Calculated properties

According to CCSD(T)//ωB97X-D3(BJ), the abstraction reaction SiH2I2 + Br → SiHI2 + HBr in the gas phase has a ΔH_rxn at 298 K of 0.4 kJ/mol. At the DD-PBE0 on HSE06 geometries level, a Si–Sc defect pair (Si_Hf–Sc_Hf) in orthorhombic HfO2 [Pca21, #29] (charge -2, spin 1/2, about C1 symmetry, nucleus: Si with 3 O at 1.68 to 1.70 Å, part of the defect and with the most spin) (remark: the electron may be partly the host's own; the isotropic part lacks core polarization) shows an isotropic part of the ²⁹Si hyperfine tensor of -1679 MHz and a b(²⁹Si) (A∥ = a + 2b) of -58.8 MHz. At the rev-vdW-DF2//r2SCAN+rVV10 level, SiH2Cl2 on the bare Si(111) (2×2) adatom–rest-atom surface (coverage 0.65 per nm², intact) (remark: the same calculation in r2SCAN+rVV10 missed its lab check; at best metastable, as a reacted form is lower in r2SCAN+rVV10) shows an adsorption energy, defined as E(adsorbate/surface) − E(surface) − E(free adsorbate) of -0.41 eV. At the HSE06-D3(BJ)//r2SCAN+rVV10 with a ωB97M-V cluster correction level, the etch step (*O)SiF3 + *Si-F → *O-*Si + SiF4(g) (SiF4 leaving, with a neighbour's F; once the site has reacted with 1 HF) on α-quartz SiO2(0001) with a surface F density of 9.7 nm⁻² (1.44 nm² cell) (remark: r2SCAN+rVV10 missed its lab check on barriers) shows an activation energy of 2.98 eV and a reverse barrier height measured from the adsorbed product state of 0.68 eV. According to r2SCAN+rVV10, P42/nmc-phase Hf0.5Zr0.5O2 whose cation sites are 12.5% La and whose O sites are 3.12% vacant, the vacancies compensating the dopant (clamped to the polar phase's (111) plane at -2% biaxial strain, in its own lowest orientation, one quasi-random Hf14Zr14La4O62 cell) (remark: the tetragonal cell is distorted, and is tetragonal only on average) has a mean interatomic distance from La to its bonded neighbors of 2.443 angstrom. At the DD-PBE0 on HSE06 geometries level, interstitial F next to interstitial O in zinc-blende SiGe [F-43m] (an ordered alloy, charge 0, spin 1/2, about Cs symmetry, nucleus: Ge with 4 Si at 2.40 Å, 3.83 Å from the atom with the most spin) (remark: this charge is never the stable one; sensitive to the k-mesh) shows a net spin within the atom's Voronoi cell of 0.043 electrons. According to hybrid DFT (HSE06), a substitutional Li impurity in cubic C [Fd-3m, #227] (charge 0, spin 3/2, about C3v symmetry, nucleus: C with 4 C at 1.48 to 1.55 Å, 1.48 Å from the atom with the most spin, mean of 3 alike) has an isotropic HFCC for ¹³C of -6.21 MHz, a b(¹³C) (where A∥ = a + 2b) of 0.97 MHz, a net spin within the atom's Voronoi cell of 0.007 electrons, a s-orbital spin population in the atom's PAW sphere of -0.003 electrons and a spin-up minus spin-down p occupation in the atom's PAW sphere of -0.004 electrons. According to DFT (r2SCAN), an O atom (of a hydroxyl; neighbours Ga at 2.08 Å (which has 6 O), In at 2.14 Å (5 O), Ga at 2.16 Å (5 O); H at 0.992 Å; 0.99 Å from the defect) at interstitial H (charge +1; as a hydroxyl; nearest metals In at 2.6 Å, Ga at 2.6 Å, Ga at 2.7 Å, In at 2.9 Å and In at 2.9 Å) in amorphous indium-gallium oxide (3:1 In:Ga) (remark: not checked against measurements; a learned potential made the glass; without the cell's charged background, about 0.2 eV higher per unit of positive charge; with the core hole its sign may differ) has an O 1s BE shift (initial state only) vs. mean O BE of the defect-free film of 1.05 eV and a defect-induced initial-state shift in the O 1s binding energy of the same atom of 1.60 eV. According to optB86b-vdW on r2SCAN geometries, interstitial Mn in RhSi [Pnma] has a Mn magnetic moment of 1.60 Bohr magnetons. According to r2SCAN+rVV10, the etch step (*N)2(*NH)SiF + HCl(g) → (*N)2SiClF···*NH2 (HCl adding across the Si-N back bond (to *NH)) on amorphous Si3N4 functionalized with NH2 (4.3/nm²) and NH (4.3/nm²) (at the Si that starts bonded to F at 1.61, N at 1.70, N at 1.78 and N at 1.82 Å, 1.16 nm² cell) (remark: not checked against measurements; a proton is already shared or passed in the adsorbed state; one patch of a glass that a learned potential made; one site of one small amorphous model; the surface is metastable, as it has a lower form) has an adsorption energy E_ads before reaction (negative = exothermic) of -1.14 eV. According to ωB97M-V//r2SCAN+rVV10, the reaction Hf* + 4 F* + CH3OH(g) → HfF3(OCH3)(g) + HF(g) at the added Hf atom (originally bonded to 6 F) on HfF4(100) with an extra HfF4 formula unit (1.52 nm² cell) (remark: r2SCAN+rVV10 missed its lab check on which materials etch) has an overall reaction energy per atom removed of 2.50 eV. According to binary-encounter-Bethe (BEB) theory on Hartree-Fock orbitals with an ωB97M-V threshold, gaseous MgH2 (name: magnesium dihydride) (remark: this method missed its lab check) has a maximum total electron-impact ionization cross section of 4.40 Å². According to optB88-vdW//rev-vdW-DF2, the reaction Pt(acac)2(g) + 3 HCHO(g) → Pt(s) + 3 C2H4(g) + 7 CO(g) + 4 H2(g) (acac: acetylacetonate) (remark: this method missed its lab check, putting depositions too far uphill) has an electronic energy of reaction of 6.67 eV, a free energy change of the reaction at 200 °C, 1 bar of each gas of -1.57 eV, a free energy change of the reaction at 300 °C, 1 bar of each gas of -3.02 eV and a free energy change of the reaction at 400 °C, 1 bar of each gas of -4.47 eV. At the RPBE level, Mn_4/NiAl(110) (clean surface) (unreacted with the surface) (remark: the same calculation in r2SCAN+rVV10 missed its lab check) shows an energy change on going from the flat-lying to the heaped or upright form of 0.70 eV. According to ωB97M-V//ωB97X-D3(BJ), gaseous TeF6 (name: tellurium hexafluoride) (remark: not checked against measurements; unsure, as CCSD(T) disagrees) has a vertical EA of 1.70 eV and an anion vertical detachment energy of 4.24 eV. According to rev-vdW-DF2, the reaction CH2CHCH* → C2H2* + CH2* on Si-terminated NiSi2(111) precovered with 15.6 Si per nm² (1.15 nm² cell) (remark: this method missed its lab check on clean surfaces' barriers; the barrier may be too high, as the path starts above the reactants' lowest state; the surface itself rearranges) has a transition-state energy relative to that on the clean surface, both referenced to the gas phase of -0.11 eV. According to r2SCAN molecular dynamics, the recoil ejection of Al from the surface of initially clean Al(111) surface with H at a coverage of 29.0 × 10¹⁴ cm⁻² (kick along the outward normal to the Al atom, which has 6 Al-H and 1 Al-Al bonds to the surface and lies 1.93 Å below the highest atom, 0.83 nm² cell at 0 K) (remark: this method missed its lab check on differences between elements' cohesive energies; it passes close to another atom; from the kinematics of one elastic head-on hit from behind, so not a sputtering threshold) has an incident He ion energy E_i at which T_max reaches the recoil threshold of 13.8 eV, an incident Ne ion energy E_i at which T_max reaches the recoil threshold of 6.36 eV, an incident Ar ion energy E_i at which T_max reaches the recoil threshold of 6.47 eV, an incident Kr ion energy E_i at which T_max reaches the recoil threshold of 8.45 eV, an incident Xe ion energy E_i at which T_max reaches the recoil threshold of 11.0 eV and an electron beam energy at the knock-on threshold of 71.5 keV. According to r2SCAN+rVV10//rev-vdW-DF2, the PtCl2(CO)2* → PtCl(CO)2* + Cl* step on PtSi(011) with Si termination, axes b < a < c, and 5.7 I per nm² preadsorbed (1.58 nm² cell) (remark: the same calculation in rev-vdW-DF2 missed its lab check on clean surfaces' barriers; the barrier may be far too high, as the top wasn't joined to the reactant; any barrier to entering the layer is left out; no saddle, as the path falls straight to the products) has a highest energy on the proposed pathway, relative to the vapor-phase reactant of 0.08 eV. At the HSE06 on r2SCAN geometries level, a Zn atom (bonded to 5 O; 3.70 Å from the defect) at an O vacancy holding one H (charge +1; as H on metal; the missing O was bonded to 5 Zn; nearest metals Zn at 1.9 Å, Zn at 2.0 Å, Zn at 2.1 Å, Zn at 2.4 Å and Zn at 2.5 Å) in amorphous indium-zinc oxide (1:2 In:Zn) (remark: such values missed their lab check; a learned potential made the glass) shows a ⁶⁷Zn C_Q of -33.4 MHz. According to RPBE on rescaled rev-vdW-DF2 geometries, a layer of atomic H on the Mo/Si-terminated tetragonal MoSi2(110) surface (9.3 H atoms/nm²) (remark: the same calculation in rev-vdW-DF2 missed its lab check on pure metals; metastable, as a structure with two adatoms bonded lies lower) has a mean E_ads(H) per atom, ref. ½ H2(g), exothermic < 0 of -0.15 eV. At the harmonic transition-state theory on optB88-vdW//rev-vdW-DF2 level, the reaction Si3H8* → SiH3SiHSiH3* + H* on Si-terminated Mo3Si(110) precovered with 8.9 Cl per nm² (1.35 nm² cell) (remark: the same calculation in rev-vdW-DF2 missed its lab check on clean surfaces' barriers; the saddle has no imaginary mode on a rigid slab; the layer rearranges into a higher form than its reference, and a lower one may exist; the barrier may be too low, as DFT didn't follow the whole path; the saddle is mainly another motion than the bond's breaking) shows a log10 of the forward rate constant in s⁻¹ at 200 °C of -17.9, a log10 of the forward rate constant in s⁻¹ at 300 °C of -13.1, a log10 of the forward rate constant in s⁻¹ at 400 °C of -9.7 and a log10(reaction probability per collision from the gas) at 300 °C, site blocking by the layer ignored of -25.5. At the r2SCAN+rVV10 level, the reaction NH3(g) + H* → NH2* + H2(g) (exchange with a surface group; the two bonds swap partners) at a surface Si atom on SiC (4H polytype, (11-20) face, H-covered) (1.07 nm² cell) shows a TS bond length of the new N-Si bond of 1.93 angstrom, a d_TS(H-H) for the new bond of 1.02 angstrom, a TS bond length of the scissile N-H bond of 1.26 angstrom, a TS bond length of the scissile Si-H bond of 1.78 angstrom and a lower limit for the imaginary reaction-coordinate frequency of the activated complex of 1263 1/cm. At the RPBE level, one adsorbed Ge atom on an Cu(111) substrate (remark: the same calculation in r2SCAN+rVV10 missed its lab check on barriers) shows an adatom migration barrier for hopping in the most favourable direction of 0.061 eV. According to r2SCAN+rVV10, Re_4/TaC(100) (clean surface) (unreacted with the surface) (remark: this method missed its lab check) has an energy change on going from the flat-lying to the heaped or upright form of 3.38 eV.